hydroxylated α-Al₂O₃(0001) surface with 15.3 bridging OH groups per nm², band of the O-H stretch of hydrogen-bonded OH bonded to two Al and Ru (the lower in wavenumber of 2 such; one mode per cell) at the reacting site after the step O-H* + Ru(EtCp)2 → O-Ru(EtCp)* + EtCpH, supercell cross-section 1.4 nm² by r2SCAN+rVV10 (remark: such values missed their lab check in r2SCAN+rVV10; the product may have lower forms) -> wave number (harmonic) 3508 cm⁻¹, harmonic wavenumber ν̃ of the deuterated analogue (D instead of H) 2554 cm⁻¹
amorphous gallium zinc oxide with an atomic Ga:Zn ratio of 1:1, Ga atom (with a share of the trapped electrons; neighbours O at 1.86 and 1.94 Å; H at 1.59 Å; nearest metal Zn at 2.39 Å; 1.39 Å from the defect) at an O vacancy with one H 2.4 Å away (charge -1; as H on metal; the missing O was bonded to 1 Ga and 2 Zn; the metals nearest to the vacant site are Ga at 1.4 Å, Zn at 1.6 Å, Zn at 1.7 Å, Ga at 3.3 Å and Ga at 3.4 Å) by LAK ΔSCF on r2SCAN geometries (remark: not checked against measurements; a learned potential made the glass; metals trap two of the electrons; without the cell's charged background, about 0.2 eV higher per unit of positive charge) -> Ga 2p chemical shift in binding energy, referenced to the average of all Ga sites in the defect-free film -0.23 eV
otherwise bare Si(001)-2×1 with a single-atomic-layer Ge termination, reaction SiH2Cl* → SiHCl* + H* (decomposition of an adsorbed fragment; the group's H moves to a surface Ge atom that is two bonds from its site) at the two atoms of one dimer (Ge-SiH2Cl and Ge-Cl), periodic surface cell, 2.36 nm² by HSE06-D3(BJ)//r2SCAN+rVV10 (remark: not checked against measurements; the reference surface relaxed to a lower form) -> energy change of the reaction 0.98 eV, energy of reaction to the product, lowest-energy site found -0.26 eV
amorphous indium gallium zinc oxide with an atomic ratio of In:Ga:Zn = 2:3:1, O atom (of a hydroxyl; neighbours In at 2.14 Å (which has 5 O), In at 2.37 Å (6 O), In at 2.43 Å (5 O); H at 0.986 Å; 0.99 Å from the defect) at interstitial H (charge +1; as a hydroxyl; nearest metals In at 2.5 Å, In at 2.6 Å, In at 2.8 Å, In at 2.9 Å and Ga at 3.1 Å) by r2SCAN with a full core hole (remark: such values missed their lab check; a learned potential made the glass) -> O K-edge absorption onset shift relative to the same atom without the defect 2.03 eV, defect-induced shift of the same atom's O K-edge absorption centroid 1.05 eV
amorphous indium zinc oxide with an atomic In:Zn ratio of 1:5, Zn atom (bonded to 4 O and 1 H; to 4 O without the defect; 2.22 Å from the defect) at interstitial H (charge -1; as H on metal; nearest metals Zn at 1.7 Å, Zn at 1.8 Å, Zn at 2.2 Å, Zn at 2.7 Å and Zn at 2.7 Å) by LAK on r2SCAN geometries (remark: such values missed their lab check; a learned potential made the glass; usually not the lowest form at this charge; the sign means little, as η is near 1) -> ⁶⁷Zn NQCC (C_Q) 14.8 MHz
reaction Ni(dmap)2* → Ni(CH3N(CH3)CH2C(CH3)O)(dmap)* + H* on Al/Ni-terminated NiAl(110) precovered with 11.0 H per nm², 1.64 nm² cell, dmap: 1-dimethylamino-2-propoxide by rev-vdW-DF2 (remark: this method missed its lab check on clean surfaces' barriers; the saddle has no imaginary mode on a rigid slab) -> E_TS − E_IS, with the adsorbed reactant as initial state 1.62 eV, change in transition-state energy from the clean surface, with both energies relative to the gas 0.37 eV
α-cristobalite SiO₂(101) surface with 4.9 single silanol groups per nm², band of the bend of OH bonded to Hf and Si (one mode per cell) at the reacting site before the step O-HfBr3* + H → O-HfBr2* + HBr (earlier: HfBr4 binds at O-H and loses Br as HBr), supercell cross-section 1.6 nm² by r2SCAN+rVV10 (remark: such values missed their lab check in r2SCAN+rVV10) -> wave number (harmonic) 1150 cm⁻¹, harmonic wavenumber ν̃ of the deuterated analogue (D instead of H) 873 cm⁻¹
GaAs, (Ga_As–Zn_Ga) defect complex, charge 0, spin 1/2, about Cs symmetry, nucleus: Ga with 3 Ga at 2.40 to 2.50 Å, part of the defect and with the most spin by HSE (remark: probably depends on the cell's size; the isotropic part lacks core polarization) -> ⁶⁹Ga isotropic hyperfine coupling -127 MHz, axial hyperfine coupling constant b of ⁶⁹Ga (with A∥ = a + 2b) 81.7 MHz